First-principles data

gaseous AsMe2(NCO), name: (isocyanato)dimethylarsine by binary-encounter-Bethe (BEB) theory on Hartree-Fock orbitals with an ωB97M-V threshold (remark: not checked against measurements) -> Maxwellian-averaged ionization rate coefficient at an electron temperature of 2 eV 3.2e-16 m³/s, Maxwellian-averaged ionization rate coefficient at an electron temperature of 3 eV 2.4e-15 m³/s, Maxwellian-averaged ionization rate coefficient at an electron temperature of 5 eV 1.6e-14 m³/s, Maxwellian-averaged ionization rate coefficient at an electron temperature of 10 eV 8.5e-14 m³/s
gaseous SnH2(py), name: dihydrido(pyridine)tin by binary-encounter-Bethe (BEB) theory on Hartree-Fock orbitals with an ωB97M-V threshold (remark: not checked against measurements) -> Maxwellian-averaged ionization rate coefficient at an electron temperature of 2 eV 1.5e-15 m³/s, Maxwellian-averaged ionization rate coefficient at an electron temperature of 3 eV 7.9e-15 m³/s, Maxwellian-averaged ionization rate coefficient at an electron temperature of 5 eV 3.6e-14 m³/s, Maxwellian-averaged ionization rate coefficient at an electron temperature of 10 eV 1.5e-13 m³/s
gaseous Mo(CO)2(N2), name: dicarbonyl(dinitrogen)molybdenum by binary-encounter-Bethe (BEB) theory on Hartree-Fock orbitals with an ωB97M-V threshold (remark: not checked against measurements; Hartree-Fock's electronic state may differ from DFT's) -> Maxwellian-averaged ionization rate coefficient at an electron temperature of 2 eV 1.1e-15 m³/s, Maxwellian-averaged ionization rate coefficient at an electron temperature of 3 eV 5.7e-15 m³/s, Maxwellian-averaged ionization rate coefficient at an electron temperature of 5 eV 2.6e-14 m³/s, Maxwellian-averaged ionization rate coefficient at an electron temperature of 10 eV 1.1e-13 m³/s
gaseous MoCl5(OMe2), name: pentachloro(dimethyl ether)molybdenum by binary-encounter-Bethe (BEB) theory on Hartree-Fock orbitals with an ωB97M-V threshold (remark: not checked against measurements; its ionization threshold is unsure; Hartree-Fock's electronic state may differ from DFT's) -> Maxwellian-averaged ionization rate coefficient at an electron temperature of 2 eV 4.9e-16 m³/s, Maxwellian-averaged ionization rate coefficient at an electron temperature of 3 eV 4.3e-15 m³/s, Maxwellian-averaged ionization rate coefficient at an electron temperature of 5 eV 3.1e-14 m³/s, Maxwellian-averaged ionization rate coefficient at an electron temperature of 10 eV 1.7e-13 m³/s
gaseous InCl2(SMe), name: dichloro(methanethiolato)indium by binary-encounter-Bethe (BEB) theory on Hartree-Fock orbitals with an ωB97M-V threshold (remark: not checked against measurements) -> Maxwellian-averaged ionization rate coefficient at an electron temperature of 2 eV 3.6e-16 m³/s, Maxwellian-averaged ionization rate coefficient at an electron temperature of 3 eV 3.2e-15 m³/s, Maxwellian-averaged ionization rate coefficient at an electron temperature of 5 eV 2.1e-14 m³/s, Maxwellian-averaged ionization rate coefficient at an electron temperature of 10 eV 1.1e-13 m³/s
gaseous InH2I, name: dihydridoiodoindium by binary-encounter-Bethe (BEB) theory on Hartree-Fock orbitals with an ωB97M-V threshold (remark: not checked against measurements) -> Maxwellian-averaged ionization rate coefficient at an electron temperature of 2 eV 5.5e-16 m³/s, Maxwellian-averaged ionization rate coefficient at an electron temperature of 3 eV 3.9e-15 m³/s, Maxwellian-averaged ionization rate coefficient at an electron temperature of 5 eV 2.1e-14 m³/s, Maxwellian-averaged ionization rate coefficient at an electron temperature of 10 eV 9.1e-14 m³/s
gaseous SiHClI, name: chloroiodosilyl radical by binary-encounter-Bethe (BEB) theory on Hartree-Fock orbitals with an ωB97M-V threshold (remark: not checked against measurements) -> Maxwellian-averaged ionization rate coefficient at an electron temperature of 2 eV 5.1e-16 m³/s, Maxwellian-averaged ionization rate coefficient at an electron temperature of 3 eV 3.7e-15 m³/s, Maxwellian-averaged ionization rate coefficient at an electron temperature of 5 eV 2.1e-14 m³/s, Maxwellian-averaged ionization rate coefficient at an electron temperature of 10 eV 9.7e-14 m³/s
gaseous MoO2Cl(NEt2), name: chloro(diethylamido)dioxomolybdenum by binary-encounter-Bethe (BEB) theory on Hartree-Fock orbitals with an ωB97M-V threshold (remark: not checked against measurements; Hartree-Fock's electronic state may differ from DFT's) -> Maxwellian-averaged ionization rate coefficient at an electron temperature of 2 eV 2.6e-16 m³/s, Maxwellian-averaged ionization rate coefficient at an electron temperature of 3 eV 2.5e-15 m³/s, Maxwellian-averaged ionization rate coefficient at an electron temperature of 5 eV 2e-14 m³/s, Maxwellian-averaged ionization rate coefficient at an electron temperature of 10 eV 1.2e-13 m³/s
gaseous NEt3, name: triethylamine by binary-encounter-Bethe (BEB) theory on Hartree-Fock orbitals with an ωB97M-V threshold (remark: not checked against measurements) -> Maxwellian-averaged ionization rate coefficient at an electron temperature of 2 eV 4.9e-16 m³/s, Maxwellian-averaged ionization rate coefficient at an electron temperature of 3 eV 3.4e-15 m³/s, Maxwellian-averaged ionization rate coefficient at an electron temperature of 5 eV 2.2e-14 m³/s, Maxwellian-averaged ionization rate coefficient at an electron temperature of 10 eV 1.2e-13 m³/s
gaseous CoOF2, name: difluorooxocobalt by binary-encounter-Bethe (BEB) theory on Hartree-Fock orbitals with an ωB97M-V threshold (remark: not checked against measurements; its ionization threshold is unsure; Hartree-Fock's electronic state may differ from DFT's) -> Maxwellian-averaged ionization rate coefficient at an electron temperature of 2 eV 1.2e-17 m³/s, Maxwellian-averaged ionization rate coefficient at an electron temperature of 3 eV 2e-16 m³/s, Maxwellian-averaged ionization rate coefficient at an electron temperature of 5 eV 2.4e-15 m³/s, Maxwellian-averaged ionization rate coefficient at an electron temperature of 10 eV 2.1e-14 m³/s
gaseous ZnMeF, name: fluoro(methyl)zinc by binary-encounter-Bethe (BEB) theory on Hartree-Fock orbitals with an ωB97M-V threshold (remark: not checked against measurements) -> Maxwellian-averaged ionization rate coefficient at an electron temperature of 2 eV 6.2e-17 m³/s, Maxwellian-averaged ionization rate coefficient at an electron temperature of 3 eV 6.6e-16 m³/s, Maxwellian-averaged ionization rate coefficient at an electron temperature of 5 eV 5.4e-15 m³/s, Maxwellian-averaged ionization rate coefficient at an electron temperature of 10 eV 3.4e-14 m³/s
gaseous CoH2F, name: fluorodihydridocobalt by binary-encounter-Bethe (BEB) theory on Hartree-Fock orbitals with an ωB97M-V threshold (remark: not checked against measurements; its ionization threshold is unsure; Hartree-Fock's electronic state may differ from DFT's; a ground state's spin is unsure; a species has a lower, rearranged form) -> Maxwellian-averaged ionization rate coefficient at an electron temperature of 2 eV 7.1e-17 m³/s, Maxwellian-averaged ionization rate coefficient at an electron temperature of 3 eV 6.5e-16 m³/s, Maxwellian-averaged ionization rate coefficient at an electron temperature of 5 eV 4.8e-15 m³/s, Maxwellian-averaged ionization rate coefficient at an electron temperature of 10 eV 2.8e-14 m³/s
gaseous YCl2Br, name: bromodichloroyttrium by binary-encounter-Bethe (BEB) theory on Hartree-Fock orbitals with an ωB97M-V threshold (remark: not checked against measurements; Hartree-Fock's electronic state may differ from DFT's) -> Maxwellian-averaged ionization rate coefficient at an electron temperature of 2 eV 2.9e-16 m³/s, Maxwellian-averaged ionization rate coefficient at an electron temperature of 3 eV 2.8e-15 m³/s, Maxwellian-averaged ionization rate coefficient at an electron temperature of 5 eV 2e-14 m³/s, Maxwellian-averaged ionization rate coefficient at an electron temperature of 10 eV 1e-13 m³/s
gaseous Nb(NEt2)3, name: tris(diethylamido)niobium by binary-encounter-Bethe (BEB) theory on Hartree-Fock orbitals with an ωB97M-V threshold (remark: not checked against measurements; Hartree-Fock's electronic state may differ from DFT's) -> Maxwellian-averaged ionization rate coefficient at an electron temperature of 2 eV 2.2e-15 m³/s, Maxwellian-averaged ionization rate coefficient at an electron temperature of 3 eV 1.2e-14 m³/s, Maxwellian-averaged ionization rate coefficient at an electron temperature of 5 eV 6.3e-14 m³/s, Maxwellian-averaged ionization rate coefficient at an electron temperature of 10 eV 3.1e-13 m³/s
gaseous NF2Cl, name: chlorodifluoroamine by binary-encounter-Bethe (BEB) theory on Hartree-Fock orbitals with an ωB97M-V threshold (remark: not checked against measurements) -> Maxwellian-averaged ionization rate coefficient at an electron temperature of 2 eV 4.1e-17 m³/s, Maxwellian-averaged ionization rate coefficient at an electron temperature of 3 eV 4.8e-16 m³/s, Maxwellian-averaged ionization rate coefficient at an electron temperature of 5 eV 4.3e-15 m³/s, Maxwellian-averaged ionization rate coefficient at an electron temperature of 10 eV 3e-14 m³/s
gaseous SiHEt3, name: triethylsilane by binary-encounter-Bethe (BEB) theory on Hartree-Fock orbitals with an ωB97M-V threshold (remark: not checked against measurements) -> Maxwellian-averaged ionization rate coefficient at an electron temperature of 2 eV 4e-16 m³/s, Maxwellian-averaged ionization rate coefficient at an electron temperature of 3 eV 3.5e-15 m³/s, Maxwellian-averaged ionization rate coefficient at an electron temperature of 5 eV 2.5e-14 m³/s, Maxwellian-averaged ionization rate coefficient at an electron temperature of 10 eV 1.4e-13 m³/s
gaseous 2-C4F6, name: hexafluoro-2-butyne by binary-encounter-Bethe (BEB) theory on Hartree-Fock orbitals with an ωB97M-V threshold (remark: not checked against measurements) -> Maxwellian-averaged ionization rate coefficient at an electron temperature of 2 eV 4.7e-17 m³/s, Maxwellian-averaged ionization rate coefficient at an electron temperature of 3 eV 5.7e-16 m³/s, Maxwellian-averaged ionization rate coefficient at an electron temperature of 5 eV 5.4e-15 m³/s, Maxwellian-averaged ionization rate coefficient at an electron temperature of 10 eV 4.2e-14 m³/s
gaseous Hf(OMe)4(AsH3), name: (arsine)tetramethoxohafnium by binary-encounter-Bethe (BEB) theory on Hartree-Fock orbitals with an ωB97M-V threshold (remark: not checked against measurements; Hartree-Fock's electronic state may differ from DFT's) -> Maxwellian-averaged ionization rate coefficient at an electron temperature of 2 eV 4.6e-16 m³/s, Maxwellian-averaged ionization rate coefficient at an electron temperature of 3 eV 4.1e-15 m³/s, Maxwellian-averaged ionization rate coefficient at an electron temperature of 5 eV 2.9e-14 m³/s, Maxwellian-averaged ionization rate coefficient at an electron temperature of 10 eV 1.6e-13 m³/s
gaseous PbO, name: lead monoxide by binary-encounter-Bethe (BEB) theory on Hartree-Fock orbitals with an ωB97M-V threshold (remark: not checked against measurements; its ionization threshold is unsure; too low, as an outer core shell is left out) -> Maxwellian-averaged ionization rate coefficient at an electron temperature of 2 eV 3e-16 m³/s, Maxwellian-averaged ionization rate coefficient at an electron temperature of 3 eV 2.1e-15 m³/s, Maxwellian-averaged ionization rate coefficient at an electron temperature of 5 eV 1.1e-14 m³/s, Maxwellian-averaged ionization rate coefficient at an electron temperature of 10 eV 5e-14 m³/s
gaseous SiBr, name: bromosilylidyne radical by binary-encounter-Bethe (BEB) theory on Hartree-Fock orbitals with an ωB97M-V threshold (remark: not checked against measurements) -> Maxwellian-averaged ionization rate coefficient at an electron temperature of 2 eV 7.7e-16 m³/s, Maxwellian-averaged ionization rate coefficient at an electron temperature of 3 eV 4.1e-15 m³/s, Maxwellian-averaged ionization rate coefficient at an electron temperature of 5 eV 1.9e-14 m³/s, Maxwellian-averaged ionization rate coefficient at an electron temperature of 10 eV 7.7e-14 m³/s
gaseous HfCl4(OMe2), name: tetrachloro(dimethyl ether)hafnium by binary-encounter-Bethe (BEB) theory on Hartree-Fock orbitals with an ωB97M-V threshold (remark: not checked against measurements; Hartree-Fock's electronic state may differ from DFT's) -> Maxwellian-averaged ionization rate coefficient at an electron temperature of 2 eV 3.1e-16 m³/s, Maxwellian-averaged ionization rate coefficient at an electron temperature of 3 eV 3.3e-15 m³/s, Maxwellian-averaged ionization rate coefficient at an electron temperature of 5 eV 2.5e-14 m³/s, Maxwellian-averaged ionization rate coefficient at an electron temperature of 10 eV 1.4e-13 m³/s
gaseous Os(OH)2, name: dihydroxoosmium by binary-encounter-Bethe (BEB) theory on Hartree-Fock orbitals with an ωB97M-V threshold (remark: not checked against measurements; its ionization threshold is unsure; Hartree-Fock's electronic state may differ from DFT's; a ground state's spin is unsure) -> Maxwellian-averaged ionization rate coefficient at an electron temperature of 2 eV 3e-16 m³/s, Maxwellian-averaged ionization rate coefficient at an electron temperature of 3 eV 2.1e-15 m³/s, Maxwellian-averaged ionization rate coefficient at an electron temperature of 5 eV 1.2e-14 m³/s, Maxwellian-averaged ionization rate coefficient at an electron temperature of 10 eV 6.1e-14 m³/s
gaseous GaMe(NMe3), name: methyl(trimethylamine)gallium by binary-encounter-Bethe (BEB) theory on Hartree-Fock orbitals with an ωB97M-V threshold (remark: not checked against measurements) -> Maxwellian-averaged ionization rate coefficient at an electron temperature of 2 eV 1.3e-15 m³/s, Maxwellian-averaged ionization rate coefficient at an electron temperature of 3 eV 6.5e-15 m³/s, Maxwellian-averaged ionization rate coefficient at an electron temperature of 5 eV 3e-14 m³/s, Maxwellian-averaged ionization rate coefficient at an electron temperature of 10 eV 1.3e-13 m³/s
gaseous GaMe3(SMe2), name: (dimethyl sulfide)trimethylgallium by binary-encounter-Bethe (BEB) theory on Hartree-Fock orbitals with an ωB97M-V threshold (remark: not checked against measurements) -> Maxwellian-averaged ionization rate coefficient at an electron temperature of 2 eV 6.8e-16 m³/s, Maxwellian-averaged ionization rate coefficient at an electron temperature of 3 eV 4.9e-15 m³/s, Maxwellian-averaged ionization rate coefficient at an electron temperature of 5 eV 3e-14 m³/s, Maxwellian-averaged ionization rate coefficient at an electron temperature of 10 eV 1.5e-13 m³/s
gaseous AsOCl3, name: trichlorooxoarsenic by binary-encounter-Bethe (BEB) theory on Hartree-Fock orbitals with an ωB97M-V threshold (remark: not checked against measurements) -> Maxwellian-averaged ionization rate coefficient at an electron temperature of 2 eV 1.4e-16 m³/s, Maxwellian-averaged ionization rate coefficient at an electron temperature of 3 eV 1.5e-15 m³/s, Maxwellian-averaged ionization rate coefficient at an electron temperature of 5 eV 1.3e-14 m³/s, Maxwellian-averaged ionization rate coefficient at an electron temperature of 10 eV 7.7e-14 m³/s
gaseous Al(NEt2)3, name: tris(diethylamido)aluminium by binary-encounter-Bethe (BEB) theory on Hartree-Fock orbitals with an ωB97M-V threshold (remark: not checked against measurements) -> Maxwellian-averaged ionization rate coefficient at an electron temperature of 2 eV 1.1e-15 m³/s, Maxwellian-averaged ionization rate coefficient at an electron temperature of 3 eV 7.9e-15 m³/s, Maxwellian-averaged ionization rate coefficient at an electron temperature of 5 eV 5e-14 m³/s, Maxwellian-averaged ionization rate coefficient at an electron temperature of 10 eV 2.7e-13 m³/s
gaseous SiHFBr2, name: dibromofluorosilane by binary-encounter-Bethe (BEB) theory on Hartree-Fock orbitals with an ωB97M-V threshold (remark: not checked against measurements) -> Maxwellian-averaged ionization rate coefficient at an electron temperature of 2 eV 2e-16 m³/s, Maxwellian-averaged ionization rate coefficient at an electron temperature of 3 eV 1.9e-15 m³/s, Maxwellian-averaged ionization rate coefficient at an electron temperature of 5 eV 1.4e-14 m³/s, Maxwellian-averaged ionization rate coefficient at an electron temperature of 10 eV 7.7e-14 m³/s
gaseous InMe(NHMe), name: methyl(methylamido)indium by binary-encounter-Bethe (BEB) theory on Hartree-Fock orbitals with an ωB97M-V threshold (remark: not checked against measurements) -> Maxwellian-averaged ionization rate coefficient at an electron temperature of 2 eV 7.5e-16 m³/s, Maxwellian-averaged ionization rate coefficient at an electron temperature of 3 eV 4.2e-15 m³/s, Maxwellian-averaged ionization rate coefficient at an electron temperature of 5 eV 2.1e-14 m³/s, Maxwellian-averaged ionization rate coefficient at an electron temperature of 10 eV 9.5e-14 m³/s
gaseous HfF3(OH), name: trifluoro(hydroxo)hafnium by binary-encounter-Bethe (BEB) theory on Hartree-Fock orbitals with an ωB97M-V threshold (remark: not checked against measurements; Hartree-Fock's electronic state may differ from DFT's) -> Maxwellian-averaged ionization rate coefficient at an electron temperature of 2 eV 3e-17 m³/s, Maxwellian-averaged ionization rate coefficient at an electron temperature of 3 eV 4.2e-16 m³/s, Maxwellian-averaged ionization rate coefficient at an electron temperature of 5 eV 4.4e-15 m³/s, Maxwellian-averaged ionization rate coefficient at an electron temperature of 10 eV 3.3e-14 m³/s
gaseous PtBr2, name: platinum dibromide by binary-encounter-Bethe (BEB) theory on Hartree-Fock orbitals with an ωB97M-V threshold (remark: not checked against measurements; Hartree-Fock's electronic state may differ from DFT's) -> Maxwellian-averaged ionization rate coefficient at an electron temperature of 2 eV 3e-16 m³/s, Maxwellian-averaged ionization rate coefficient at an electron temperature of 3 eV 2.7e-15 m³/s, Maxwellian-averaged ionization rate coefficient at an electron temperature of 5 eV 1.8e-14 m³/s, Maxwellian-averaged ionization rate coefficient at an electron temperature of 10 eV 9.3e-14 m³/s
gaseous V(O)H2, name: dihydridooxovanadium by binary-encounter-Bethe (BEB) theory on Hartree-Fock orbitals with an ωB97M-V threshold (remark: not checked against measurements; its ionization threshold is unsure; Hartree-Fock's electronic state may differ from DFT's) -> Maxwellian-averaged ionization rate coefficient at an electron temperature of 2 eV 2.1e-16 m³/s, Maxwellian-averaged ionization rate coefficient at an electron temperature of 3 eV 1.6e-15 m³/s, Maxwellian-averaged ionization rate coefficient at an electron temperature of 5 eV 9.4e-15 m³/s, Maxwellian-averaged ionization rate coefficient at an electron temperature of 10 eV 4.5e-14 m³/s
gaseous GaH2(NiPr2), name: (diisopropylamido)dihydridogallium by binary-encounter-Bethe (BEB) theory on Hartree-Fock orbitals with an ωB97M-V threshold (remark: not checked against measurements) -> Maxwellian-averaged ionization rate coefficient at an electron temperature of 2 eV 5.7e-16 m³/s, Maxwellian-averaged ionization rate coefficient at an electron temperature of 3 eV 4.1e-15 m³/s, Maxwellian-averaged ionization rate coefficient at an electron temperature of 5 eV 2.7e-14 m³/s, Maxwellian-averaged ionization rate coefficient at an electron temperature of 10 eV 1.4e-13 m³/s